Relaxed structures from a DFT study of Os on Ga's site in GaP (F-43m)

They can include metastable forms and reference structures, such as a clean host or a free molecule. Learned potentials proposed many of the starting structures, and made any amorphous part.

A periodic cell (Ga107OsP108, charge +1), relaxed in HSE06:
216
Lattice="0 0 16.3558 0 16.3559 0 -16.3559 0 0" pbc="T T T"
Ga -8.179 2.724 0.002
Ga -2.699 2.727 -0.001
Ga -10.902 5.453 -0.001
Ga -5.45 5.453 0.002
Ga -13.629 8.18 -0.001
Ga -8.179 8.177 -0.001
Ga -10.906 10.903 -0.001
Ga -0.002 10.903 0.002
Ga -13.629 13.632 0.002
Ga -5.453 16.329 -0.001
P -4.03 1.305 1.421
P -14.984 1.364 1.362
P -9.543 1.364 1.362
P -12.266 4.09 1.363
P -6.803 4.077 1.361
P -1.363 4.098 1.362
P -14.993 6.816 1.363
P -9.537 6.811 1.364
P -4.09 6.817 1.362
P -12.271 9.545 1.364
P -6.816 9.541 1.363
P -1.363 9.539 1.362
P -15.004 12.278 1.361
P -9.542 12.267 1.363
P -4.089 12.258 1.362
P -12.265 14.993 1.362
P -6.824 14.993 1.362
P -1.416 15.046 1.414
Ga -13.621 0 2.726
Ga -8.188 0 2.725
Ga -16.354 2.729 2.697
Ga -10.904 2.728 2.725
Ga -13.635 5.448 2.721
Ga -8.173 5.447 2.729
Ga -2.726 5.462 2.725
Ga -10.904 8.178 2.724
Ga -5.453 8.178 2.725
Ga 0.001 8.178 2.726
Ga -13.634 10.908 2.729
Ga -8.174 10.909 2.721
Ga -2.726 10.895 2.726
Ga -10.904 13.629 2.726
Ga -5.455 13.628 2.698
Os -2.722 16.351 2.73
Ga -5.453 2.727 2.753
Ga -16.354 13.628 2.751
P -1.416 1.312 4.035
P -4.038 15.046 4.036
P -12.265 1.364 4.089
P -6.824 1.364 4.089
P -15.004 4.078 4.09
P -9.542 4.09 4.088
P -4.09 4.098 4.089
P -12.271 6.812 4.088
P -6.815 6.816 4.088
P -1.363 6.817 4.089
P -14.993 9.541 4.088
P -9.538 9.545 4.088
P -4.089 9.539 4.089
P -12.267 12.267 4.088
P -6.804 12.278 4.09
P -1.363 12.259 4.089
P -14.985 14.993 4.089
P -9.543 14.993 4.089
Ga -13.629 2.724 5.449
Ga -0.002 5.454 5.449
Ga -5.45 10.903 5.449
Ga -8.18 13.632 5.449
Ga -10.904 0 5.453
Ga -5.455 0.028 5.454
Ga -8.185 2.733 5.457
Ga -2.754 2.729 5.454
Ga -10.905 5.453 5.452
Ga -5.459 5.459 5.457
Ga -13.629 8.177 5.452
Ga -8.179 8.179 5.452
Ga -2.726 8.178 5.453
Ga -16.35 10.898 5.457
Ga -10.903 10.903 5.452
Ga -13.624 13.624 5.457
Ga -2.7 13.628 5.454
Ga -16.354 16.33 5.454
P -15.004 1.365 6.803
P -9.542 1.363 6.815
P -4.089 1.364 6.823
P -12.269 4.088 6.813
P -6.816 4.09 6.815
P -1.362 4.078 6.803
P -14.995 6.813 6.813
P -9.542 6.816 6.814
P -4.089 6.816 6.815
P -12.267 9.541 6.814
P -6.814 9.544 6.813
P -1.364 9.541 6.814
P -14.992 12.266 6.816
P -9.539 12.269 6.813
P -4.091 12.278 6.803
P -12.267 14.994 6.814
P -6.804 14.992 6.803
P -1.363 14.993 6.822
Ga -8.174 0.005 8.173
Ga -2.726 0 8.187
Ga -10.906 2.727 8.179
Ga -5.458 2.733 8.184
Ga -0.002 2.724 8.179
Ga -2.731 5.448 8.173
Ga -13.63 5.452 8.177
Ga -8.18 5.454 8.18
Ga -10.904 8.178 8.178
Ga -5.452 8.18 8.179
Ga 0 8.177 8.178
Ga -13.628 10.902 8.18
Ga -8.178 10.904 8.177
Ga -2.723 10.909 8.173
Ga -16.35 13.624 8.184
Ga -10.903 13.63 8.178
Ga -5.45 13.632 8.179
Ga -13.634 16.353 8.173
P -12.271 1.362 9.537
P -6.816 1.363 9.541
P -1.363 1.364 9.542
P -14.995 4.088 9.538
P -9.542 4.089 9.541
P -4.089 4.09 9.541
P -12.268 6.815 9.54
P -6.815 6.816 9.541
P -1.364 6.812 9.537
P -14.994 9.541 9.541
P -9.541 9.542 9.54
P -4.088 9.545 9.537
P -12.267 12.268 9.541
P -6.814 12.269 9.538
P -1.364 12.267 9.541
P -14.993 14.994 9.541
P -9.538 14.994 9.537
P -4.089 14.993 9.542
Ga -10.904 0.001 10.904
Ga -5.453 0 10.903
Ga 0.001 0 10.903
Ga -13.629 2.727 10.902
Ga -8.179 2.727 10.905
Ga -2.726 2.728 10.903
Ga -10.904 5.453 10.903
Ga -5.452 5.453 10.905
Ga 0 5.453 10.902
Ga -13.63 8.178 10.903
Ga -8.179 8.178 10.903
Ga -2.727 8.178 10.904
Ga -10.904 10.904 10.903
Ga -5.452 10.903 10.902
Ga 0 10.904 10.904
Ga -13.629 13.63 10.904
Ga -8.179 13.63 10.902
Ga -2.726 13.629 10.903
P -14.993 1.363 12.265
P -9.537 1.362 12.271
P -4.09 1.364 12.264
P -12.266 4.089 12.266
P -6.814 4.088 12.269
P -1.364 4.09 12.266
P -14.994 6.816 12.266
P -9.541 6.815 12.267
P -4.088 6.811 12.271
P -12.268 9.542 12.267
P -6.815 9.541 12.266
P -1.364 9.545 12.27
P -14.995 12.269 12.268
P -9.542 12.268 12.266
P -4.089 12.267 12.265
P -12.271 14.994 12.27
P -6.815 14.994 12.266
P -1.363 14.993 12.264
Ga -13.635 0.005 13.634
Ga -2.726 0 13.62
Ga -16.35 2.733 13.622
Ga -10.902 2.727 13.628
Ga -5.45 2.724 13.629
Ga -2.723 5.447 13.635
Ga -13.628 5.454 13.627
Ga -8.178 5.452 13.629
Ga -10.904 8.178 13.629
Ga -5.452 8.177 13.628
Ga 0 8.179 13.629
Ga -13.63 10.904 13.629
Ga -8.18 10.902 13.627
Ga -2.731 10.909 13.634
Ga -10.905 13.63 13.629
Ga -5.459 13.624 13.622
Ga -0.002 13.632 13.627
Ga -8.173 16.353 13.635
P -12.266 1.363 14.992
P -6.803 1.364 15.005
P -1.363 1.364 14.983
P -14.992 4.09 14.991
P -9.539 4.088 14.994
P -4.09 4.077 15.005
P -12.266 6.816 14.993
P -6.814 6.813 14.994
P -1.364 6.816 14.992
P -14.995 9.544 14.994
P -9.542 9.541 14.993
P -4.089 9.541 14.992
P -12.269 12.269 14.994
P -6.816 12.266 14.991
P -1.362 12.278 15.003
P -15.004 14.992 15.003
P -9.542 14.994 14.992
P -4.09 14.993 14.983
Ga -13.623 2.733 16.349
Ga -16.35 5.459 16.349
Ga -5.458 10.898 16.349
Ga -8.185 13.624 16.349
Ga -16.354 0.028 16.352
Ga -10.904 0 16.354
Ga -2.726 8.178 16.354
Ga -2.754 13.628 16.352

A periodic cell (Ga107OsP108, net moment 1 μB), relaxed in HSE06:
216
Lattice="0 0 16.3558 0 16.3559 0 -16.3559 0 0" pbc="T T T"
Ga -8.178 2.725 0.001
Ga -10.915 5.44 0
Ga -5.458 5.458 -0.001
Ga -13.63 8.176 0.001
Ga -8.18 8.18 0.001
Ga -2.725 8.178 0.001
Ga -16.352 10.904 0.004
Ga -10.903 10.904 0.003
Ga -5.44 10.915 0
Ga -13.627 13.627 0.015
Ga -8.176 13.63 0.001
Ga -10.904 16.352 0.004
P -15.043 1.25 1.312
P -1.25 15.044 1.312
P -9.54 1.361 1.363
P -4.085 1.364 1.358
P -12.285 4.067 1.361
P -6.814 4.088 1.362
P -1.363 4.085 1.358
P -14.993 6.812 1.362
P -9.545 6.808 1.361
P -4.088 6.814 1.362
P -12.264 9.537 1.365
P -6.808 9.545 1.361
P -1.361 9.54 1.363
P -14.985 12.258 1.37
P -9.536 12.264 1.365
P -4.067 12.286 1.361
P -12.258 14.986 1.37
P -6.812 14.994 1.362
Ga -8.176 -0.001 2.726
Ga -2.695 0.004 2.698
Ga -10.906 2.721 2.726
Ga -5.449 2.724 2.724
Ga -0.004 2.695 2.698
Ga -13.632 5.445 2.723
Ga -8.178 5.45 2.725
Ga -2.724 5.449 2.724
Ga -16.354 8.176 2.726
Ga -10.903 8.173 2.727
Ga -5.449 8.178 2.725
Ga -13.625 10.897 2.731
Ga -8.173 10.903 2.727
Ga -2.72 10.906 2.726
Ga -16.341 13.628 2.728
Ga -10.897 13.625 2.731
Ga -5.445 13.633 2.723
Ga -13.627 16.341 2.728
P -12.267 1.359 4.089
P -6.812 1.362 4.087
P -1.36 1.36 4.09
P -14.995 4.067 4.07
P -9.542 4.086 4.087
P -4.087 4.088 4.087
P -12.268 6.809 4.087
P -6.815 6.815 4.087
P -1.362 6.812 4.087
P -14.991 9.537 4.092
P -9.539 9.539 4.089
P -4.086 9.543 4.087
P -12.263 12.264 4.092
P -6.809 12.269 4.087
P -1.359 12.267 4.089
P -14.986 14.986 4.097
P -9.536 14.991 4.092
P -4.067 14.995 4.07
Ga -5.44 0 5.441
Ga -13.63 2.721 5.45
Ga -2.724 2.725 5.45
Ga 0 5.44 5.441
Ga -5.451 5.452 5.449
Ga -2.72 13.63 5.449
Ga -8.178 2.724 5.45
Ga -10.904 5.449 5.452
Ga -13.629 8.173 5.453
Ga -8.177 8.177 5.452
Ga -2.723 8.178 5.45
Ga -16.352 10.904 5.452
Ga -10.901 10.902 5.454
Ga -5.449 10.904 5.452
Ga -13.625 13.625 5.459
Ga -8.173 13.629 5.453
Ga -16.352 16.352 5.451
Ga -10.903 16.353 5.452
P -14.992 1.361 6.816
P -9.542 1.362 6.814
P -4.087 1.362 6.813
P -12.269 4.086 6.813
P -6.816 4.089 6.812
P -1.362 4.087 6.813
P -14.994 6.808 6.811
P -9.542 6.814 6.814
P -4.089 6.817 6.812
P -12.267 9.539 6.817
P -6.814 9.542 6.814
P -1.361 9.542 6.814
P -14.991 12.264 6.819
P -9.539 12.267 6.817
P -4.086 12.269 6.813
P -12.264 14.991 6.819
P -6.807 14.995 6.811
P -1.361 14.993 6.816
Ga -13.63 -0.001 8.18
Ga -8.18 -0.001 8.176
Ga -2.725 -0.001 8.178
Ga -10.906 2.724 8.178
Ga -5.454 2.726 8.174
Ga 0.001 2.725 8.178
Ga -13.631 5.449 8.178
Ga -8.179 5.452 8.177
Ga -2.725 5.454 8.174
Ga -10.904 8.177 8.179
Ga -5.451 8.179 8.177
Ga 0.001 8.18 8.176
Ga -13.629 10.903 8.183
Ga -8.177 10.904 8.179
Ga -2.723 10.906 8.178
Ga -16.354 13.63 8.18
Ga -10.903 13.629 8.183
Ga -5.449 13.631 8.178
P -12.269 1.362 9.544
P -6.819 1.364 9.536
P -1.364 1.364 9.54
P -14.994 4.088 9.542
P -9.544 4.089 9.539
P -4.092 4.092 9.535
P -12.269 6.815 9.541
P -6.816 6.817 9.539
P -1.364 6.82 9.536
P -14.994 9.545 9.548
P -9.542 9.542 9.541
P -4.089 9.544 9.539
P -12.268 12.269 9.547
P -6.815 12.269 9.541
P -1.362 12.269 9.544
P -14.993 14.994 9.544
P -9.545 14.995 9.548
P -4.088 14.994 9.542
Ga -10.915 0 10.916
Ga -5.458 0.001 10.897
Ga -0.002 0.002 10.905
Ga -13.632 2.724 10.907
Ga -8.182 2.726 10.902
Ga -2.73 2.73 10.898
Ga -10.907 5.452 10.904
Ga -5.454 5.454 10.902
Ga -0.001 5.458 10.898
Ga -13.631 8.178 10.906
Ga -8.179 8.179 10.904
Ga -2.726 8.182 10.902
Ga -10.904 10.904 10.907
Ga -5.451 10.907 10.904
Ga 0 10.915 10.916
Ga -13.632 13.633 10.911
Ga -8.178 13.631 10.906
Ga -2.724 13.632 10.907
P -14.998 1.364 12.271
P -9.542 1.362 12.269
P -4.101 1.372 12.255
P -12.268 4.088 12.268
P -6.821 4.092 12.264
P -1.371 4.101 12.255
P -14.994 6.814 12.268
P -9.544 6.817 12.266
P -4.092 6.821 12.264
P -12.269 9.543 12.269
P -6.816 9.544 12.266
P -1.362 9.543 12.269
P -14.995 12.286 12.289
P -9.542 12.269 12.269
P -4.087 12.269 12.268
P -12.286 14.995 12.289
P -6.814 14.994 12.268
P -1.363 14.998 12.271
Ga -8.178 -0.001 13.631
Ga -2.743 0.003 13.613
Ga -10.906 2.725 13.631
Ga -5.458 2.73 13.626
Ga -0.003 2.743 13.613
Ga -13.632 5.449 13.632
Ga -8.182 5.454 13.63
Ga -2.73 5.458 13.626
Ga -10.906 8.178 13.632
Ga -5.454 8.182 13.63
Ga 0.001 8.178 13.631
Ga -13.63 10.906 13.635
Ga -8.178 10.906 13.632
Ga -2.724 10.906 13.631
Ga -10.906 13.63 13.635
Ga -5.449 13.632 13.632
Ga -13.657 0.004 13.661
Ga -0.004 13.657 13.661
P -12.266 1.36 14.996
P -6.815 1.364 14.992
P -1.38 1.379 14.977
P -14.998 4.085 14.992
P -9.542 4.087 14.993
P -4.101 4.101 14.984
P -12.269 6.812 14.994
P -6.819 6.82 14.991
P -1.364 6.816 14.992
P -14.992 9.54 14.994
P -9.542 9.542 14.994
P -4.087 9.543 14.993
P -12.266 12.267 14.996
P -6.812 12.269 14.994
P -1.36 12.266 14.996
P -9.54 14.992 14.994
P -4.085 14.998 14.992
P -15.043 15.043 15.106
Os -0.05 0.051 16.305
Ga -5.451 0.002 16.354
Ga -13.657 2.695 16.351
Ga -2.743 2.743 16.353
Ga -0.002 5.451 16.354
Ga -2.695 13.657 16.351

A periodic cell (Ga107OsP108, charge -1, net moment 2 μB), relaxed in HSE06:
216
Lattice="0 0 16.3558 0 16.3559 0 -16.3559 0 0" pbc="T T T"
Ga -13.671 2.692 0.029
Ga -8.18 2.723 0.001
Ga -10.914 5.441 0.005
Ga -0.004 5.443 0.003
Ga -13.632 8.177 0.001
Ga -8.178 8.179 0.001
Ga -2.725 8.178 0
Ga -5.439 10.917 0.001
Ga -8.178 13.633 0
Ga -2.675 13.673 0.003
Ga -10.919 16.352 0.004
P -1.252 15.081 1.274
P -15.053 1.314 1.382
P -9.546 1.361 1.363
P -4.079 1.368 1.358
P -12.281 4.076 1.367
P -6.815 4.088 1.363
P -1.363 4.083 1.364
P -14.994 6.813 1.364
P -9.543 6.812 1.363
P -4.09 6.815 1.363
P -12.265 9.54 1.363
P -6.81 9.547 1.36
P -1.362 9.543 1.361
P -14.988 12.267 1.362
P -9.542 12.269 1.363
P -4.067 12.289 1.353
P -12.282 14.993 1.363
P -6.811 14.996 1.36
Ga -13.638 0.018 2.727
Ga -8.178 0 2.723
Ga -16.339 2.731 2.731
Ga -10.907 2.724 2.731
Ga -5.444 2.72 2.719
Ga -2.721 5.447 2.72
Ga -13.631 5.451 2.731
Ga -8.177 5.451 2.726
Ga -10.903 8.179 2.726
Ga -5.449 8.182 2.724
Ga -0.001 8.178 2.724
Ga -13.633 10.907 2.722
Ga -8.175 10.91 2.723
Ga -2.722 10.915 2.722
Ga -10.914 13.637 2.719
Ga -5.439 13.636 2.72
Ga -0.002 13.663 2.693
Ga -2.675 16.353 2.682
P -12.258 1.365 4.102
P -6.813 1.363 4.086
P -1.359 1.371 4.088
P -14.989 4.103 4.106
P -9.54 4.09 4.09
P -4.088 4.089 4.088
P -12.264 6.817 4.091
P -6.813 6.818 4.087
P -1.364 6.815 4.089
P -14.992 9.541 4.089
P -9.538 9.544 4.087
P -4.086 9.547 4.085
P -12.268 12.268 4.088
P -6.808 12.273 4.083
P -1.356 12.281 4.075
P -14.988 14.994 4.089
P -9.542 14.993 4.087
P -4.067 15.003 4.067
Ga -16.354 0.002 5.444
Ga -5.439 -0.001 5.438
Ga -2.723 2.723 5.449
Ga -5.45 5.452 5.449
Ga -2.725 8.182 5.448
Ga -10.904 10.907 5.449
Ga -5.449 10.908 5.448
Ga -0.001 10.913 5.443
Ga -13.633 13.634 5.449
Ga -8.175 13.633 5.446
Ga -2.721 13.634 5.441
Ga -10.9 0.002 5.456
Ga -13.627 2.728 5.455
Ga -8.177 2.724 5.451
Ga -10.904 5.451 5.454
Ga 0 5.458 5.459
Ga -13.631 8.179 5.453
Ga -8.177 8.179 5.451
P -14.993 1.363 6.816
P -9.538 1.363 6.819
P -4.089 1.364 6.814
P -12.266 4.09 6.822
P -6.815 4.09 6.814
P -1.364 4.09 6.817
P -14.992 6.818 6.821
P -9.54 6.816 6.815
P -4.089 6.818 6.812
P -12.265 9.542 6.814
P -6.813 9.543 6.813
P -1.362 9.545 6.81
P -14.992 12.267 6.815
P -9.538 12.269 6.812
P -4.086 12.271 6.809
P -12.265 14.992 6.816
P -6.81 14.996 6.808
P -1.362 14.995 6.813
Ga -13.632 -0.001 8.179
Ga -8.178 -0.001 8.177
Ga -2.725 0 8.178
Ga -10.906 2.723 8.183
Ga -5.454 2.725 8.177
Ga -0.002 2.724 8.18
Ga -13.633 5.449 8.184
Ga -8.179 5.451 8.179
Ga -2.727 5.452 8.177
Ga -10.905 8.177 8.179
Ga -5.451 8.179 8.177
Ga -0.002 8.179 8.177
Ga -13.631 10.903 8.177
Ga -8.177 10.905 8.177
Ga -2.725 10.908 8.174
Ga -10.903 13.63 8.177
Ga -5.449 13.632 8.174
Ga -0.001 13.632 8.177
P -12.271 1.361 9.547
P -6.822 1.364 9.539
P -1.365 1.362 9.543
P -14.995 4.085 9.547
P -9.543 4.089 9.543
P -4.092 4.091 9.539
P -12.267 6.813 9.543
P -6.816 6.816 9.54
P -1.364 6.815 9.541
P -14.992 9.535 9.538
P -9.54 9.541 9.54
P -4.089 9.544 9.538
P -12.264 12.265 9.539
P -6.813 12.269 9.538
P -1.364 12.267 9.541
P -14.994 14.992 9.543
P -9.543 14.993 9.544
P -4.09 14.993 9.541
Ga -5.458 0.002 10.9
Ga -13.641 2.715 10.918
Ga -8.184 2.723 10.908
Ga -2.732 2.725 10.905
Ga -10.909 5.447 10.909
Ga -0.006 5.447 10.909
Ga -5.455 5.451 10.905
Ga -13.633 8.172 10.907
Ga -8.179 8.177 10.905
Ga -2.727 8.178 10.903
Ga -10.905 10.902 10.905
Ga -5.45 10.907 10.904
Ga 0 10.897 10.898
Ga -13.631 13.625 10.905
Ga -8.177 13.63 10.905
Ga -2.721 13.636 10.909
Ga -10.914 16.351 10.915
Ga -0.004 16.353 10.913
P -15.002 1.357 12.281
P -9.549 1.361 12.273
P -4.102 1.365 12.256
P -12.272 4.084 12.272
P -6.822 4.089 12.267
P -1.37 4.085 12.271
P -14.995 6.809 12.27
P -9.543 6.812 12.267
P -4.092 6.817 12.265
P -12.266 9.534 12.266
P -6.815 9.542 12.265
P -1.364 9.539 12.266
P -14.989 12.25 12.253
P -9.54 12.266 12.266
P -4.088 12.268 12.267
P -12.281 14.989 12.28
P -6.815 14.993 12.268
P -1.363 14.992 12.273
Ga -8.18 -0.001 13.633
Ga -2.719 0.021 13.63
Ga -10.922 2.714 13.642
Ga -5.453 2.728 13.628
Ga -13.641 5.438 13.64
Ga -8.184 5.448 13.633
Ga -2.732 5.45 13.631
Ga -10.906 8.173 13.633
Ga -5.454 8.179 13.631
Ga -0.002 8.176 13.632
Ga -13.627 10.901 13.628
Ga -8.177 10.905 13.632
Ga -2.723 10.907 13.633
Ga -16.339 13.625 13.625
Ga -10.907 13.625 13.632
Ga -5.444 13.637 13.635
Ga -0.028 2.704 13.652
Ga -13.671 16.327 13.664
P -1.368 1.326 15.029
P -12.289 1.354 15.002
P -6.814 1.362 14.994
P -15.002 4.075 14.999
P -9.548 4.083 14.995
P -4.102 4.099 14.991
P -12.271 6.809 14.995
P -6.822 6.817 14.992
P -1.365 6.813 14.994
P -14.993 9.54 14.992
P -9.538 9.536 14.992
P -4.09 9.541 14.992
P -12.258 12.254 14.991
P -6.813 12.27 14.992
P -1.359 12.268 14.985
P -15.053 14.974 15.043
P -9.546 14.993 14.995
P -4.079 14.998 14.988
Os -16.318 0.042 16.314
Ga -2.719 2.726 16.335
Ga -13.638 13.629 16.338
Ga -5.438 0.002 16.354
Ga -5.458 5.456 16.353
Ga -16.354 10.912 16.354
Ga -10.9 10.9 16.354
